DFT results

AgCd2SbSe4 (space group Cm) / hybrid DFT (HSE06) / formation energy: -0.42 eV per atom
Ti4CdC2As (space group P-6m2) / SevenNet-0 (machine-learned potential) / formation energy: -0.80 eV per atom
La4PtSe3 (space group Cmmm) / PET-OMAD-S (machine-learned potential) / formation energy: -1.72 eV per atom
As2 S2 Si1 V2 (space group P-6m2, no. 187) / PET-MAD-S 1.6 (machine-learned potential) / formation energy: -0.17 eV per atom
B2 Ti2 W1 (space group P4/mbm, no. 127) / RPA@r²SCAN (remark: doubtful: it includes the strain energy of another functional's geometry) / formation energy: -0.63 eV per atom
Tl2PbBr4 (space group C2/m) / rev-vdW-DF2 (remark: doubtful: it includes the strain energy of another functional's geometry) / formation energy: -1.06 eV per atom
Au3 Cs1 Na2 Sb2 (space group R-3m, no. 166) / hybrid DFT (HSE06) / formation energy: -0.45 eV per atom
Al3 Co2 Ta1 (space group P4/mmm, no. 123) / MS0 (remark: doubtful: it includes the strain energy of another functional's geometry) / formation energy: -0.53 eV per atom